When the O-decorated (11-23) grain boundary of Ru (interstitial site no. 1) is calculated with r2SCAN (on a learned potential's structure, mesh ang: 32), the segregation energy per defect is -1.79 eV and the E_GB is 0.87 J m⁻².